formula  space group  system  theory  calculated bandgap [eV]
GeF2 (germanium difluoride)  P212121  -  PBE0@PBE  5.91
SnSi2O6  C2  -  HSE06@PBE  5.06
GeSiO4  Cmmm  at a pressure of 8 GPa  HSE06@PBE  5.07
Ca2MgH4Sb2O10  P-1  on the lattice of Ca2MgH4P2O10  HSE06@PBE  4.54